DFT results

Within PBEsol, trigonal ordered Cd₀.₅Zn₀.₅S in P3m1 (ε_[0001] = +1%, uniaxial) is found to have a volume of 21.9 Å³/atom.